First-principles data

HSE06 run on beta-Ga2O3 (C2/m, no. 12), sulfur-vacancy pair (S_O–Vac_Ga), Ga site with 4 O neighbours at a mean 1.84 Å and O site with 3 Ga neighbours at a mean 1.87 Å, magnetic moment 1 μ_B at q = 0 and 0 μ_B at q = -1 (remark: the same atoms are lower as another defect; the host also self-traps holes; such barriers missed their lab check, and real ones can be far lower) finished: ΔEb for hole capture, q = -1 (classical, from potential energy curves along the configuration coordinate) = 1.12 eV, hole capture barrier from Marcus theory (initial charge state -1) = 0.56 eV
HISS run on rutile GeO2 (P4_2/mnm, no. 136), vacant oxygen site (Vac_O), net magnetization 0 μB (q = +2), 1 μB (q = +1) (remark: one charge is never the lowest (negative U); from an extrapolated curve; such barriers missed their lab check, and real ones can be far lower) finished: ΔEb for electron capture, q = +2 (classical, from potential energy curves along the configuration coordinate) = 0.00 eV, nonradiative electron capture barrier in the Marcus approximation, charge state +2 before capture = 0.00 eV, hole capture barrier from Marcus theory (initial charge state +1) = 0.78 eV
r2SCAN run on InGaZnO4 (P2/m, no. 10), hafnium-oxygen pair (Hf_In–O_i), ordered cation arrangement, at the In site with 6 O nearest neighbours, mean distance 2.19 Å, net magnetization 0 μB in charge state +1 and 1 μB in charge state 0, metastable structure in charge state +1 (remark: a lower electronic state was found; one charge is never the lowest (negative U); such barriers missed their lab check, and real ones can be far lower) finished: ΔEb for hole capture, q = 0 (classical, from potential energy curves along the configuration coordinate) = 0.14 eV
DD-r2SCAN run on bixbyite In2O3 (Ia-3), Mn on In's site, on the In site with 6 O neighbours at a mean 2.18 Å, net spin 3 μB at charge +1 and 4 μB at charge 0, in a metastable form at charge 0 (remark: such barriers missed their lab check, and real ones can be far lower) finished: ΔEb for electron capture, q = +1 (classical, from potential energy curves along the configuration coordinate) = 0.00 eV, nonradiative electron capture barrier in the Marcus approximation, charge state +1 before capture = 0.00 eV